1. PtS2 (space group Pnnm, orthorhombic), (001) surface plane, 3.7 Å film: revPBE electron affinity 3.94 eV